crystal & system & method & remark & result \\
\hline
isolated Ta atom on a suspended pristine 1T-PtSe2 monolayer & - & RPBE on r2SCAN+rVV10 geometries & the same calculation in r2SCAN+rVV10 missed its lab check; may not be converged & E_sheet + E_free atom − E_sheet+atom at the most stable site 6.65 eV; transition-state energy relative to the isolated atom, for passage through the sheet -5.43 eV \\
reaction Ru(Me-amd)2(CO)* → Ru(Me-amd)(CO)* + Me-amd* on Al-terminated RuAl(100) & Me-amd: N,N'-dimethylacetamidinate & harmonic transition-state theory on RPBE//rev-vdW-DF2 & the barrier may be too low, as DFT didn't follow the whole path & log10 k_f(200 °C) in s⁻¹ 11.0; log10 k_f(300 °C) in s⁻¹ 11.5; log10 k_f(400 °C) in s⁻¹ 11.8; log10 of the reverse rate coefficient in s⁻¹ per surface site at 300 °C, for unit coverages of the reacting species 0.5 \\